Task: estimate the HSE06 result for Ir_Zr in baddeleyite (ZrO2) (charge +1, spin 1, about C1 symmetry, nucleus: O with 1 Ir at 2.05 Å and 3 Zr at 2.22 to 2.52 Å, 2.05 Å from the atom with the most spin) (remark: the ground state is unsure).
Answer: spin-up minus spin-down p occupation in the atom's PAW sphere 0.046 electrons

Task: estimate the r²SCAN+SOC result for delafossite CoPtO2 (remark: not checked against measurements).
Answer: ρ₀λ product along a (constant mean free path approximation) 15.0 ×10⁻¹⁶ Ω m², c-axis ρ₀λ figure of merit in the constant-mean-free-path approximation 36400 ×10⁻¹⁶ Ω m² and (ρ₀λ)_avg, average over transport directions, constant mean free path 22.5 ×10⁻¹⁶ Ω m²

Task: estimate the r²SCAN result for an O atom (bonded to 2 In and 1 Ga; 3.19 Å from the defect) at interstitial H (charge -1; as H on metal; nearest metals Ga at 1.6 Å, Ga at 2.1 Å, In at 2.9 Å, Ga at 3.0 Å and Ga at 3.0 Å) in amorphous InGaO_x (In/Ga = 1/5) (remark: such values missed their lab check; a learned potential made the glass; usually not the lowest form at this charge).
Answer: ¹⁷O quadrupole coupling constant (C_Q) 4.73 MHz and ηQ 0.40

Q: What does HSE06 on r²SCAN geometries give for R3m-phase InGaZnO4 doped on the Zn site at Re/(Re + Zn) = 11.1 at.% (1.4×10²¹ Re atoms/cm³) (Ga/Zn layered crystal (distinct Ga and Zn layers), neutral dopant superlattice, pristine r2SCAN lattice constants, dopant site symmetry 1, without spin-orbit coupling) (remark: not checked against measurements; another form is close in energy, and other methods may prefer it)?
A: The band center of the lowest minority-spin Re d-derived CB state above the valence-band maximum is 5.48 eV, the bottom edge of the lowest Re d level (minority spin) in the CB relative to the VBM is 5.31 eV, the E_top − E_VBM of the lowest minority-spin Re d resonance in the conduction band is 5.65 eV, the percent occupancy of the lowest minority-spin Re d resonant level in the conduction band is 0.0 % and the fraction on Re of the lowest Re d level in the minority-spin conduction band is 67 %.

Task: estimate the ωB97M-V//ωB97X-D3(BJ) result for the gas-phase dissociation NbCl4(OSiMe3) → NbCl3(OSiMe3) + Cl (remark: not checked against measurements).
Answer: energy required to break the bond at T = 0 K 3.07 eV

Q: What does rev-vdW-DF2 give for F* on Si-terminated TaSi2(10-12) with Cl preadsorbed at a coverage of 3.9 nm⁻² (A = 1.53 nm²) (remark: this method missed its lab check on clean surfaces)?
A: The chemisorption or physisorption energy (negative if bound) is -5.34 eV and the ΔE_ads relative to the clean surface (positive = weaker adsorption) is -0.24 eV.

Q: What does HSE06 on r²SCAN geometries give for an O atom (neighbours Zn at 2.04 Å (which has 4 O), In at 2.07 Å (4 O), In at 2.19 Å (5 O); 2.4 Å from the defect) at an O vacancy holding one H (charge 0; as H on metal; the missing O was bonded to 3 In; nearest metals In at 2.0 Å, In at 2.3 Å, Zn at 2.8 Å, In at 2.8 Å and Zn at 3.2 Å) in amorphous InZnO_x (In/Zn = 1/1) (remark: not checked against measurements; a learned potential made the glass; it may ionize in a larger cell; this form is never the stable one in HSE06)?
A: The Fermi contact coupling A_iso of ¹⁷O is -73.0 MHz, the ¹⁷O hyperfine coupling Axx (smallest-magnitude principal value) is -51.0 MHz, the ¹⁷O hyperfine coupling Ayy (intermediate-magnitude principal value) is -52.0 MHz and the largest-magnitude ¹⁷O A-tensor principal component is -115 MHz.

Q: What does r²SCAN+rVV10 give for antipolar orthorhombic (Pbca) ZrO2 with Na on 6.25% of the cation sites and compensating vacancies on 4.69% of the O sites (stress-free, one quasi-random Zr30Na2O61 cell) (remark: not checked against measurements)?
A: The energy referenced to the polar Pca21 structure is -25.1 meV per formula unit.

Q: What does BEEF-vdW on rescaled rev-vdW-DF2 geometries give for substitutional Ge at the Ti site 5.1 Å below the Si/Ti-terminated TiSi(210) surface (axes b < c < a) (remark: the same calculation in rev-vdW-DF2 missed its lab check on pure metals)?
A: The substitutional energy of Ge at the Ti site (μ_Ge and μ_Ti from the pure solids) is 4.15 eV.

Q: What does HSE06 + one-dimensional multiphonon theory give for the (Va_O–Sn_Ga) defect complex in monoclinic Ga2O3 (Ga site with 4 O neighbours at a mean 1.84 Å and O site with 3 Ga neighbours at a mean 1.91 Å, magnetic moment 1 μ_B at q = +2 and 0 μ_B at q = +1, metastable configuration at q = +2) (remark: one charge is never the lowest (negative U); the pair isn't bound at some charges; other routes probably dominate; such values missed their lab check badly, and real capture can be far faster)?
A: The direct multiphonon-emission cross section for conduction-band electron capture at 300 K, q = +2 is 2.7e-22 cm², the direct multiphonon-emission cross section for conduction-band electron capture at 150 K, q = +2 is 7.2e-24 cm², the direct multiphonon-emission cross section for conduction-band electron capture at 450 K, q = +2 is 8.7e-21 cm², the Cn (300 K, direct multiphonon capture, defect charge q = +2 before capture) is 6.2e-15 cm³/s and the activation energy of the electron capture cross-section near 300 K, charge state +2 is 0.20 eV.

Task: estimate the r²SCAN+rVV10 result for Zn_5 supported on β-Si3N4 (10-10) with 4.5 NH2 per nm² and 4.5 NH per nm² (lowest-energy structure lying parallel to the surface) (remark: the flat form isn't level).
Answer: min. d(Zn–Zn), intracluster 2.63 Å, shortest interatomic distance to H in the surface 2.66 Å, net Bader charge of the cluster 0.09 e, net Hirshfeld spin moment of the cluster 0.0 Bohr magnetons and cluster–support adhesion energy, E_adh (gas-phase cluster fixed in the adsorbed geometry as reference, positive for binding) 1.25 eV

Task: estimate the HSE06 result for the (Nb_Hf–N_O) defect complex in baddeleyite-type HfO2 (charge +1, spin 1/2, on the O site with 3 Hf at a mean 2.08 Å, about C1 symmetry, nucleus: O with 3 Hf at 2.04 to 2.13 Å, 2.79 Å from the atom with the most spin) (remark: this charge is never the stable one).
Answer: isotropic ¹⁷O HFCC -6.21 MHz, A_dip(¹⁷O) (A∥ = A_iso + 2A_dip) -4.08 MHz, net spin within the atom's Voronoi cell 0.023 electrons, PAW-sphere s spin population of the atom 0.001 electrons and spin-up minus spin-down p occupation in the atom's PAW sphere 0.020 electrons